DFT results

At the transition-state theory on optB88-vdW//r²SCAN+rVV10 level, MoCl5 adsorbed on a full inhibitor layer of acetylacetone (enol) (bound by Hacac → C5H7O2* + ½ H2; 2.5 per nm²), less one molecule per cell, on clean (0001) surface of ruthenium (1.57 nm² cell, gas at 10 Pa) (remark: not checked against measurements; with estimated vibrations) shows a log10 of the equilibrium fractional coverage by the intact molecule, ignoring reactions (400 °C) of 0.0.